Simulation summary

Calculations on Pd3Cd2 (space group I4/mmm) with SCAN+rVV10 yield a formation energy of -0.36 eV per atom. With PBEsol+DMFT, we obtain for ZnRuGa (space group Pmmm, No. 47) (with the lattice vectors of MgRuGa) a largest lasting moment of a d shell in the paramagnet of 0.154 μB, a largest instantaneous moment of a d shell of 1.418 μB and a mass enhancement of the quasiparticles of 1.229. Calculations on MgGa2SnN4 (space group I-42m, No. 121) with HSE yield a theoretical band gap of 2.41 eV. Calculations on Na2Ag2TiSe4 (space group C222, No. 21) with MACE-MPA-0 (machine-learned potential) yield a lowest optical phonon at the zone centre (negative if imaginary) of -44.75 cm⁻¹. Calculations on Sr3Bi2 (space group P-3m1) with GGA-PBEsol yield a density of 5.771 g/cm³, a mean distance to the nearest neighbour of 3.382 Å, a lattice constant a of 5.623 Å, a lattice constant c of 7.154 Å and a mean distance from the Bi site to its 8 nearest neighbours of 3.484 Å. With TM, we obtain for Pt2ZnGa2 (space group P-3m1) a volume of 16.0 Å³ per atom. With HSE, we obtain for KCuF2 (space group I-42d, No. 122) a theoretical smallest direct gap of 2.010 eV. Calculations on Zr4SnGe (space group Imma) with HSE12s yield a theoretical band gap of 0.00 eV.